DFT results

[r2SCAN] Ca5VO6 (C2/m, no. 12), -2% uniaxial strain along [010] (remark: not the ground state): net moment = 0.25 μB per atom
[PBEsol] Ag2CdVTe4 (I-42m), -1% uniaxial strain along [001]: net moment = 0.12 μB per atom